Computed values

Mg2Sn3O8 (C2/m)
functional: DFT (PBEsol)
shear modulus (Hill average): 51.43 GPa
Young's modulus (Hill average): 135.1 GPa
Poisson's ratio (Hill average): 0.314
longitudinal speed of sound in a polycrystal: 5.899 km/s
transverse speed of sound in a polycrystal: 3.075 km/s

Ba4Pd (Pm-3m), on the lattice of Ba4Ni
functional: MACE-MPA-0 (machine-learned potential)
shear modulus (Hill average): 7.25 GPa
Young's modulus (Hill average): 19.15 GPa
elastic constant C11: 31.76 GPa
elastic constant C12: 10.82 GPa
elastic constant C44: 5.65 GPa
Poisson's ratio (Hill average): 0.321